H2SeO4 in P212121; r2SCAN+D3(BJ); m<sub>e</sub>* 0.62 m0